Calculated properties

LAK run on RbHg4As3 (P4/mmm) (remark: doubtful: it includes the strain energy of another functional's geometry) finished: formation energy from the elements = 0.2 eV per atom
r2SCAN run on BaCaHf2O6 (I-42m) finished: formation energy from the elements = -3.7 eV per atom
PET-MAD-S 1.6 (machine-learned potential) run on B1 AlN finished: formation energy from the elements = -1.5 eV per atom; vs experimental value: AlN (wurtzite, P63mc): formation enthalpy -318.4 kJ/mol (300 K)
PBEsol run on Rb₂BrCl (P4/mmm) finished: formation energy from the elements = -1.9 eV per atom
rev-vdW-DF2 run on SnCdO₂ (Aem2) finished: formation energy from the elements = -1.2 eV per atom
PBE+D3(BJ) run on GeGa₄Te₇ (P-3m1) finished: formation energy from the elements = -0.2 eV per atom
PET-MAD-S 1.6 (machine-learned potential) run on LaAl₆ (Pm-3m) finished: formation energy from the elements = 0.5 eV per atom
MACE-MPA-0 (machine-learned potential) run on TiTaCo₃Al₃ (Pmm2) finished: formation energy from the elements = -0.3 eV per atom
r2SCAN run on InGa₃Sb₄ (P3m1) finished: formation energy from the elements = -0.2 eV per atom
PBEsol run on SMoO₆ (P42₁2) (remark: doubtful: it includes the strain energy of another functional's geometry) finished: formation energy from the elements = -1.2 eV per atom
PBE run on Ba₂NiWO₆ (Fm-3m) finished: formation energy from the elements = -2.3 eV per atom
r2SCAN run on TiMo (Cmme) (remark: doubtful: it includes the strain energy of another functional's geometry) finished: formation energy from the elements = 0.0 eV per atom